Within ωB97X-D3(BJ), the reactant-complex minimum on the gas-phase potential energy surface for Si(OCH3)3(CH2CH2CH3) + cyclo[NHSiH2NHSiH2] → Si(OCH3)2(CH2CH2CH3)(NHSiH2NHSiH2OCH3) (singlet; second reactant: a molecular model of a silazane ring of two Si; surface modeled: silicon nitride) is found to have a Si-O distance (bond that the reaction forms) of 2.79 Å and a Si-O Mayer bond order (bond that the reaction forms) of 0.05.

Within r2SCAN+rVV10, the reaction N-H* + Ta(NtBu)(NMe2)3 → N-Ta(NtBu)(NMe2)2* + HNMe2 (first ligand exchange) on β-Si3N4(0001) functionalized with 6.0 NH2 and 6.0 NH per square nanometer (simulation box cross-sectional area: 1.50 nm2) is found to have a highest occupied level of the slab (after the step, with any gaseous product gone, relative to vacuum) of -4.28 eV, a lowest unoccupied level of the slab (after the step, with any gaseous product gone, relative to vacuum) of -0.81 eV and a change in the cell's outward dipole (after the step, with any gaseous product gone, from the surface before the step) of -0.04 e Å.

Within PBE0-D3(BJ)/SMD//B3LYP-D4, the aqueous reaction in which a water molecule cleaves the B-O bond of B(OH)2-OSi(OH)3 (model cluster for borosilicate glass) (+4 explicit H2O, pure H2O, associative) (remark: this method missed its lab check; the change with temperature is unreliable) is found to have a log10 of the Eyring rate per bond in s⁻¹ (80 °C, in pure water) of 3.8 and a log10 of the Eyring rate per bond in s⁻¹ (160 °C, in pure water) of 3.5.

Be in place of Ga at the 180° domain wall on (21-30) in wurtzite GaN (an IDB* with a kink every 2½ cells, whose step moves those kinks, charge -1, one defect per 87 Å² of wall) was studied in HSE06 on r2SCAN+rVV10 geometries (remark: not checked against measurements; uncorrected for its images' field, which can attract the wall), where its binding energy to the wall (positive if they attract) equals 0.148 eV and its size of its energy difference between the two domains equals 0.000 eV.

Within optB88-vdW//rev-vdW-DF2, AlH2I adsorbed on the ZrAl3(110) surface, D0₂₃ structure, Al-terminated (remark: the same calculation in rev-vdW-DF2 missed its lab check on binding energies) is found to have a harmonic free energy of adsorption at 10 Pa (200 °C) of -0.91 eV, a harmonic free energy of adsorption at 10 Pa (300 °C) of -0.64 eV and a harmonic free energy of adsorption at 10 Pa (400 °C) of -0.38 eV.

The recoil ejection of GeCl from the surface of Ge(111), with one Cl on each top Ge atom (kick along the outward normal to the group GeCl as a whole, which has 3 Ge-Ge bonds to the surface and whose Ge lies 2.16 Å below the highest atom, 1.25 nm² cell at 0 K) was studied in r²SCAN, where its mean length of its Ge-Ge bonds to the surface (before the kick) equals 2.44 Å, its Ge-Cl bond length within the group (before the kick) equals 2.16 Å and its total Bader charge of the group (before the kick) equals 0.00 e.

The band of the rock of SiH3 bonded to Si (mixed with the motion of the slab's own bonds; 2 modes per cell) at the reacting site after the step SiH4(g) → SiH3* + H* (at the two atoms of one dimer (bare Si and bare Si)) on clean Si0.25Ge0.75(001)-2×1 (computational cell 2.5 nm² in area) was studied in r2SCAN+rVV10 (remark: not checked against measurements; the product may have lower forms), where its infrared intensity (per cell, field normal to the surface) equals 1.2 km/mol.

polar Pca2₁ ZrO2 with cation-site fractions of 12.5% Sc and 6.25% W (relaxed lattice parameters and positions (zero stress), one Zr26Sc4W2O64 SQS, no configurational averaging) was studied in r2SCAN+rVV10, where its effective coordination number of Sc equals 6.5, its mean bond length of Sc equals 2.154 Å, its effective coordination number of Zr equals 6.6, its mean bond length of Zr equals 2.139 Å, its effective coordination number of W equals 5.7 and its mean bond length of W equals 1.938 Å.

Within rev-vdW-DF2, an ordered monolayer of the phosphonic acid C6H7O3P (R-PO(OH)2 → RPO3H* + ½ H2, R = phenyl) on bare Re(0001) (4.36 molecules per nm², 2 per cell) is found to have a mean number of bonds to the surface of 3 per molecule and a mean bond length from the molecule's O to the surface's Re of 2.28 Å.

A Si atom (in SiH3; bonded to 3 H, and to O of the surface) of reacted trisilylamine (split into H6NSi2 (on Hf) and SiH3 (on O)) on fluorinated monoclinic HfO2(001), with 7.6 bridging F per nm² (coverage 0.95 per nm²) was studied in r2SCAN+rVV10 (remark: one of several forms of this termination; the surface is metastable, as it has a lower form; other products may be lower), where its shortest bond length Si-H equals 1.47 Å, its longest bond length Si-H equals 1.51 Å, its bond length Si-O (to the surface) equals 1.66 Å and its height above the adsorbate-free surface's top heavy atom equals 1.3 Å.

The reaction O-H* + SnCl4 → O-SnCl3* + HCl (first ligand exchange) on hydroxylated α-Al2O3 (0001) with a bridging OH density of 15.3 nm⁻² (simulation box cross-sectional area: 1.37 nm2) was studied in rev-vdW-DF2//r2SCAN+rVV10 (remark: not checked against measurements), where its adsorption energy before reaction (negative if bound) equals -1.27 eV, its reaction energy (from the separated reactants to the separated products) equals -0.46 eV, its reaction energy (from the separated reactants to the separated products, at the best site found) equals -0.95 eV, its reaction energy (from the separated reactants to the adsorbed products, before desorption) equals -0.89 eV and its desorption energy of the gaseous product equals 0.43 eV.

Within a mean-field microkinetic model on r2SCAN+rVV10//rev-vdW-DF2 (worse than guessing on published processes), thermal ALD of Ni2Al3 on Al-terminated Ni2Al3(10-11) from NiCp2, then AlI3, then H2 (doses: 10 Pa for 2 s then 100 Pa for 10 s then 100 Pa for 10 s, with 5 s purges) (remark: this model missed its lab check; the model has no sink for the precursor's carbon, so any that stays limits growth; no growth of Ni2Al3, with solid C favoured; that may be false, as this functional puts deposition too far uphill; not yet steady) is found to have a net Al growth per cycle (400 °C) of -0.020 atoms/nm² and a net Ni growth per cycle (400 °C) of -0.012 atoms/nm².

An O atom (bonded to 1 In, 1 Ga and 1 Zn; 3.57 Å from the defect) at interstitial H (charge -1; as a hydroxyl; nearest metals Ga at 2.4 Å, In at 2.7 Å, Ga at 3.0 Å, Ga at 3.3 Å and Ga at 3.4 Å) in amorphous multicomponent oxide with In, Ga and Zn cations in a mole ratio of 1:4:1 was studied in r²SCAN (remark: such values missed their lab check; a learned potential made the glass; metals trap two of the electrons, and in HSE06 such forms are almost never as stable as charge +1; includes a lasting rearrangement of the glass), where its quadrupole coupling C_Q of ¹⁷O equals 4.57 MHz and its field-gradient asymmetry η equals 0.25.

A Ga atom (neighbours O at 1.81, 1.82 and 1.83 Å; H at 1.68 Å; nearest metal Ga at 2.96 Å; 1.68 Å from the defect) at an O vacancy holding one H (charge +1; as H on metal; the missing O was bonded to 3 Ga; nearest metals Ga at 1.9 Å, Ga at 1.9 Å, Ga at 2.2 Å, Ga at 3.2 Å and Ga at 3.4 Å) in amorphous-phase Ga2O3 was studied in HSE06 ΔSCF on r2SCAN geometries (remark: not checked against measurements; a learned potential made the glass; without the cell's charged background, about 0.2 eV higher per unit of positive charge), where its core-level Ga 2p binding-energy shift (relative to its element's mean in the defect-free film) equals 0.19 eV.

Within RPBE//r2SCAN+rVV10, the etch step (*Si)SiCl3 + *Ge-Cl → *Si-*Ge + SiCl4(g), where the two that stay were already bonded before the step (SiCl4 leaving, with a neighbour's Cl; once the site has reacted with 2 Cl2) on Si0.5Ge0.5(100)-(2×1), with one Cl on each dimer atom (at the Si that starts bonded to Cl at 2.05, Cl at 2.05, Cl at 2.06 and Si at 2.46 Å, whose 2.46 Å bond breaks, 1.22 nm² cell) (remark: not checked against measurements; includes the strain of a crowded layer; may include the relief of strain in an etched pit; one random arrangement of the alloy) is found to have a reaction energy (to the adsorbed products, before desorption) of -1.88 eV.

The reaction O-SiH2(NHtBu)* + MeOH → O-SiH2(OMe)* + tBuNH2 (co-reactant's ligand exchange; following O-H* + SiH2(NHtBu)2 → O-SiH2(NHtBu)* + tBuNH2; the grafted Si is bonded to one O of the surface) on α-cristobalite SiO2(101) with 4.9 single silanols per nm² (1.63 nm² cell) was studied in rev-vdW-DF2//r2SCAN+rVV10 (remark: r2SCAN+rVV10 missed its lab check on barriers; a higher saddle may lie on the way; the by-product is still bonded; the saddle covers only part of the step), where its reverse barrier (from the adsorbed products) equals 0.11 eV.

An O atom (bonded to 3 In and 1 Zn; 3.19 Å from the defect) at an O vacancy holding one H (charge -1; as H on metal; the missing O was bonded to 3 In; nearest metals In at 1.7 Å, In at 1.9 Å, In at 2.2 Å, In at 3.3 Å and In at 3.7 Å) in amorphous In-Zn oxide (In:Zn = 2:1) was studied in r²SCAN (remark: such values missed their lab check; a learned potential made the glass; it may ionize in a larger cell; metals trap two of the electrons, and in HSE06 such forms are almost never as stable as charge +1; the sign means little, as η is near 1), where its quadrupole coupling C_Q of ¹⁷O equals -2.37 MHz and its field-gradient asymmetry η equals 0.95.

Mercury substituting for germanium (Hg_Ge) in rutile germanium oxide (charge 0, spin 1, about D2h symmetry, nucleus: O with 2 Ge at 1.84 Å and 1 Hg at 2.06 Å, 2.06 Å from the atom with the most spin, mean of 2 alike) was studied in HSE, where its isotropic ¹⁷O hyperfine coupling a equals -47.3 MHz, its axial ¹⁷O hyperfine coupling b (A∥ = a + 2b) equals -16.7 MHz, its quadrupole coupling eQVzz/h of ¹⁷O equals 9.23 MHz, its field-gradient asymmetry η equals 0.27, its net spin on the atom (in its Voronoi cell) equals 0.187 electrons and its net s spin on the atom (in its PAW sphere) equals 0.012 electrons.

Within r²SCAN, a complex of tantalum substituting for hafnium and silicon substituting for hafnium (Ta_Hf–Si_Hf) in ordered Hf0.5Zr0.5O2 (space group Pc) (polar o-phase, (001) planes stacked Hf/Zr/Hf/Zr, q = -1) (remark: such values missed their lab check) is found to have an initial-state O 1s binding-energy shift from the perfect crystal (one atom 4.8 Å from the defect's centre) of -0.14 eV and an initial-state O 1s binding-energy shift from the perfect crystal (one atom 5.9 Å from the defect's centre) of -0.32 eV.

Within binary-encounter-Bethe (BEB) theory on Hartree-Fock orbitals with an ωB97M-V threshold, gaseous AlHCl (name: chlorohydridoaluminium) (remark: this method missed its lab check) is found to have a peak total electron-impact ionization cross section of 7.03 Å².

SiH2I2(ads) → SiHI2(ads) + H(ads) on NiSi2(111) (Si termination, Si precoverage 15.6 nm⁻²) (slab area 1.15 × 10⁻¹⁴ cm² per cell) was studied in harmonic transition-state theory on r2SCAN+rVV10//rev-vdW-DF2 (remark: the same calculation in rev-vdW-DF2 missed its lab check on clean surfaces' barriers; a lower path, on which other bonds change too, may exist; only an estimate, as no saddle converged), where its log10 of the forward rate constant in s⁻¹ (200 °C) equals 5.9, its log10 of the forward rate constant in s⁻¹ (300 °C) equals 6.9, its log10 of the forward rate constant in s⁻¹ (400 °C) equals 7.7 and its log10 of the reaction probability per collision from the gas (300 °C) equals -5.7.

Within r2SCAN with HSE06 band edges, barium substituting for aluminum (Ba_Al) in YAG (yttrium aluminum garnet) (space group Ia-3d) (Wyckoff position 24d, 4-fold coordinated by O, mean distance 1.77 Å, chemical potentials at the lowest formation energy: Δμ(Ba) = -5.18 eV, Δμ(Al) = -6.85 eV (referenced to the elements)) (remark: a lower state may be missing; not converged with the cell's size; an unsure finite-size correction; not checked against measurements) is found to have a formation energy with Fermi level at valence band top (charge +3) of 3.37 eV.

Within r2SCAN+rVV10, a free-standing (011) slab of polar orthorhombic (Pca21) ZrO2 with 8 cation layers (polar along c, each face carrying 1 HF per 38 Å² surface cell) (remark: not checked against measurements; the bare film is only metastable; it may have no barrier to the lower form; sensitive to the arrangement of H; only metastable) is found to have a change in ionisation energy from the bare film (from the bulk band edge, mean of both faces) of 1.74 eV.

Sodium substituting for lead (Na_Pb) in rock-salt lead(II) selenide (space group Fm-3m) (μi = μi(pure element) for every species) was studied in r2SCAN+rVV10 with HSE06 band edges (remark: not checked against measurements), where its formation energy with Fermi level in mid gap equals -1.13 eV and its most stable charge with Fermi level in mid gap equals -1 e.